Crystal; Space group; System; Theory; Remark; Result
amorphous Nb3Al; -; melt-quenched; PBEsol; "not fully relaxed; a learned potential made the glass"; "DOS at the Fermi level 0.86 states/(eV atom); energy above the Pm-3n crystal 0.201 eV/atom"
TaSi2; P6_222, #180; freestanding 0.78 nm thick membrane with (10-11) surface orientation, made, 20 atomic layers, both faces Si-terminated and cut 0.67 Å above the next Si layer; PBEsol on rescaled r2SCAN geometries; -; N(EF) 0.475 states/(eV atom)
ZrN; Fm-3m, #225; Mo randomly substituted for Zr, 2.9 per 100 lattice sites, or 6% of the Zr sites; PBEsol; -; N(EF) 0.32 states/(eV atom)
Ir; Fm-3m, #225; Ti randomly substituted for Ir, 12.0 per 100 lattice sites; PBEsol; -; N(EF) 0.83 states/(eV atom)
W; Im-3m, #229; F randomly substituted for W, 12.0 per 100 lattice sites; PBEsol; the lattice partly rebuilt itself on relaxing; N(EF) 0.54 states/(eV atom)
Ta2Si; I4/mcm; free-standing 0.78 nm thick (101) film, 12 atomic layers, both faces Ta-terminated and cut 0.34 Å above the next Si layer; PBEsol on rescaled r2SCAN geometries; -; N(EF) 0.879 states/(eV atom)
Re; P63/mmc; free-standing 1.05 nm thick (10-11) film, 10 atomic layers, both faces Re-terminated and cut 0.35 Å above the next layer; r2SCAN; -; N(EF) 0.826 states/(eV atom)
Al3Sc; Pm-3m; randomly placed Ir atoms on Al sites, 2.9 per 100 lattice sites, or 4% of the Al sites; LDA on PBEsol geometries; -; N(EF) 0.36 states/(eV atom)
RhSi; Pnma, #62; free-standing [100] nanowire (d = 0.61 nm), 12 atoms per repeat, as Rh6Si6; r2SCAN; "magnetic here, unlike the bulk, perhaps spuriously; functionals differ widely on its moments; another spin state competes"; N(EF) 0.618 states/(eV atom)
RhAl; Pm-3m, #221; Mg randomly substituted for Al, 25.0 per 100 lattice sites, or 50% of the Al sites; r2SCAN on PBEsol geometries; -; N(EF) 0.27 states/(eV atom)
structurally amorphous Ru45Al30C25; -; melt-quenched; PBEsol; "some light atoms bonded to each other; a learned potential made the glass"; DOS at the Fermi level 0.48 states/(eV atom)
ZrSi2; Cmcm, #63; Zr randomly substituted for Si, 11.8 per 100 lattice sites, or 18% of the Si sites; LDA on PBEsol geometries; "the lattice partly rebuilt itself on relaxing; a cell changed shape, which a film might not allow"; N(EF) 0.46 states/(eV atom)
MoSi2; I4/mmm, #139; Mo randomly substituted for Si, 5.8 per 100 lattice sites, or 9% of the Si sites, begun with parallel moments; LDA on PBEsol geometries; "run without spin, though such a defect may be magnetic; relaxed without spin"; N(EF) 0.27 states/(eV atom)
Rh; Fm-3m, #225; freestanding 1.21 nm thick membrane with (110) surface orientation, made, 9 atomic layers, with 9.8 H atoms/nm² adsorbed in an ordered layer on the top face; PBEsol on rescaled r2SCAN geometries; functionals differ widely on its moments; DOS at EF per conductor atom 1.35 states/(eV atom)
CoSi; P213; randomly placed B atoms on Si sites, 6.2 per 100 lattice sites, or 12% of the Si sites, begun with parallel moments; LDA on PBEsol geometries; -; N(EF) 0.61 states/(eV atom)
NbSi2; P6_222, #180; freestanding 0.78 nm thick membrane with (10-11) surface orientation, made, 20 atomic layers, both faces Si-terminated and cut 0.67 Å above the next Si layer; RPBE on rescaled r2SCAN geometries; partly reconstructed from the ideal cut; N(EF) 0.290 states/(eV atom)
Pt2Si; I4/mmm, #139; free-standing [100] nanowire (d = 0.45 nm), 4 atoms per repeat, as Pt2Si2; r2SCAN; -; smeared DOS at EF (Fermi level inside the gap) 0.403 states/(eV atom)
PdSi; Pnma, #62; free-standing [001] nanowire (d = 0.93 nm), 28 atoms per repeat, as Pd14Si14; r2SCAN; partly reconstructed from the ideal cut; N(EF) 0.194 states/(eV atom)
TaC; Fm-3m, #225; free-standing [110] nanowire (d = 0.42 nm), 4 atoms per repeat, as Ta2C2; r2SCAN; magnetic here, unlike the bulk, perhaps spuriously; smeared DOS at EF (Fermi level inside the gap) 0.0200 states/(eV atom)
Ru2Al3; I4/mmm, #139; random distribution of interstitial nitrogen, 6.0 per 100 lattice sites; PBEsol; -; N(EF) 0.16 states/(eV atom)
AuAl2; Fm-3m, #225; free-standing [100] nanowire (d = 0.83 nm), 18 atoms per repeat, as Al12Au6; PBEsol + non-self-consistent spin-orbit coupling on rescaled r2SCAN geometries; -; N(EF) 0.374 states/(eV atom)
structurally amorphous Ti48C12N40; -; melt-quenched; PBEsol; "some light atoms bonded to each other; a learned potential made the glass"; DOS at the Fermi level 0.39 states/(eV atom)
PtSi; Pnma, #62; freestanding 1.79 nm thick membrane with (001) surface orientation, made, 24 atomic layers, both faces Si-terminated and cut 0.66 Å above the next Pt layer; RPBE on rescaled r2SCAN geometries; -; N(EF) 0.252 states/(eV atom)
PtAl2; Fm-3m, #225; freestanding 2.92 nm thick membrane with (110) surface orientation, made, 14 atomic layers; r2SCAN; -; N(EF) 0.378 states/(eV atom)
structurally amorphous Ru45Al30N25; -; melt-quenched; PBEsol; "its elements have begun to separate, so it may depend on the cell's size; not fully relaxed; a learned potential made the glass"; DOS at the Fermi level 0.56 states/(eV atom)
structurally amorphous LaSi2; -; melt-quenched; PBEsol; a learned potential made the glass; "DOS at the Fermi level 0.46 states/(eV atom); excess energy relative to crystalline I41/amd 0.254 eV/atom"
OsSi; Pm-3m, #221; free-standing [100] nanowire (d = 0.47 nm), 4 atoms per repeat, as Os2Si2; PBEsol + non-self-consistent spin-orbit coupling on rescaled r2SCAN geometries; run without spin, though it may be magnetic; N(EF) 0.888 states/(eV atom)
amorphous Ti30Al45C25; -; melt-quenched; PBEsol; "some light atoms bonded to each other; a learned potential made the glass"; DOS at the Fermi level 0.49 states/(eV atom)
Mo; Im-3m, #229; freestanding 1.18 nm thick membrane with (111) surface orientation, made, 13 atomic layers, with 5.8 F atoms/nm² adsorbed in an ordered layer on the top face; r2SCAN; -; DOS at EF per conductor atom 0.620 states/(eV atom)
Cu; Fm-3m; randomly placed Cl atoms on Cu sites, 5.8 per 100 lattice sites; PBEsol; -; N(EF) 0.28 states/(eV atom)
CuAl2; I4/mcm, #140; freestanding 3.11 nm thick membrane with (110) surface orientation, made, 29 atomic layers, both faces Al-terminated and cut 1.35 Å above the next Al layer, with 4.9 H atoms/nm² adsorbed in an ordered layer on the top face; RPBE on rescaled r2SCAN geometries; -; DOS at EF per conductor atom 0.334 states/(eV atom)
structurally amorphous Ru36W24C40; -; melt-quenched; PBEsol; "some light atoms bonded to each other; not fully relaxed; a learned potential made the glass"; DOS at the Fermi level 0.51 states/(eV atom)